1. GeSSe, ultrathin sheet, on the lattice of SnSSe: HSE06 computed band gap 1.0 eV
2. TiTa2CN2 in P-6m2, No. 187: PBEsol computed band gap 0.0 eV
3. intermetallic CdMg2Bi2 in P-3m1, No. 164: HSE03 computed band gap 0.0 eV
4. ordered Ta0.5Nb0.5N in P321, No. 150, -0.75% uniaxial strain along [1-100]: PBEsol computed band gap 0.0 eV
5. ordered Sn0.25Ge0.75 in R3m, No. 160, -1% uniaxial strain along [11-20]: r2SCAN computed band gap 0.0 eV
6. ScYAlN3 in P3m1, on the lattice of ScInAlN3: PBEsol (remark: doubtful: the gap is so narrow that the bands may be crossed or inverted) computed band gap 0.1 eV
7. Ca3AsI3 perovskite: GW (G0W0@PBE) computed band gap 2.5 eV
8. gallium aluminum phosphide Ga2AlP3 in Cc, No. 9, +1.5% uniaxial strain along [001]: PBE computed band gap 1.6 eV